When Y₂VAsO₈ (space group I-4m2) is calculated with r2SCAN, the E_form is -3.0 eV/atom.

When Ti7Rh (space group Immm) is calculated with r²SCAN+D3(BJ)+SOC (remark: doubtful: it includes the strain energy of another functional's geometry), the E_form is -0.2 eV/atom.

We ran SevenNet-l3i5 (machine-learned potential) on the iridium cobalt silicide Ir₃CoSi₂ (space group Pmc2₁) and found that its E_form is -0.5 eV/atom.

When Pd₆TeS₅ (space group R32) is calculated with r2SCAN, the E_form is -0.3 eV/atom.